Calculated properties

At the r2SCAN+rVV10 level, Sr8As5I (#82) shows a V/N of 31 A^3/atom.
At the r2SCAN+rVV10 level, the (20-1) surface plane of ScGa7Se20 (#8) shows an E_surf of 0.2 J/m2.
According to r2SCAN+rVV10, PbTb2Te4 (#62) has a B0 of 41 GPa.
According to r2SCAN+rVV10, Bi3ScSe6 (P21/m) has a D_calc of 6.95 g/cm3, a formation energy ΔEcp relative to the most competing phases of 85 meV/atom and a cohesive energy of the solid of 3.54 eV per atom.
At the an optimally tuned hybrid (PBE-based) level, Na2AgP (#63) shows a tuned fraction of short-range exact exchange of 24.1 % and a spread of the Wannier function used for tuning of 3.26 Å².
At the r²SCAN level, ScMg3 (#225) shows a shear modulus G of 31 GPa and an elastic modulus (E) of 77 GPa.
According to r²SCAN, ZrZn3 (Pm-3m) (no spin) has a D_calc of 7.27 g/cm3, a cohesive energy of the solid of 2.81 eV per atom and an electronic DOS g(EF) of 0.623 per eV per atom.
At the r²SCAN level, the (110) surface plane of Mn2Pd3 (#65) shows a vacuum work function of 4.4 eV.
At the r2SCAN+rVV10 level, In3Te2Se2 (#166) shows an area-weighted mean surface energy from the Wulff construction of 0.248 J/m2, a fraction of the Wulff shape covered by the predominant {hkl} family of 49 %, a flatness of the Wulff construction of 2.2, an elongation of the equilibrium crystal habit of 1, an equilibrium morphology sphericity of 0.81 and a 5 nm particle formation energy of -0.436 eV per atom.
At the r²SCAN level, ordered Sc0.25Al0.75N (#8) shows a D_calc of 3.33 g/cm3 and a formation energy ΔEcp relative to the most competing phases of 160 meV/atom.
According to HSEsol, Cs7SrHg4Ge4Te16 (#1) has a theoretical band gap of 0.0 eV.
According to r²SCAN, LaTiSbO6 (#149) has a self-trapped electron level depth of 1.24 eV, a self-trapping energy EST for electrons of 0.33 eV and a small electron polaron binding energy on a metal or metalloid site of 0.33 eV.